Calculated properties

Formula  Space group  System  Method  Remark  Isotropic ⁶⁷Zn hyperfine coupling a [MHz]  Axial ⁶⁷Zn hyperfine coupling b (A∥ = a + 2b) [MHz]
wurtzite ZnO  P63mc  Os on Zn's site, charge +1, spin 3/2, about Cs symmetry, nucleus: Zn with 4 O at 1.95 to 1.97 Å, 3.53 Å from the atom with the most spin, mean of 2 alike  HSE06 hybrid DFT  the ground state is unsure; the isotropic part lacks core polarization  3.04  0.23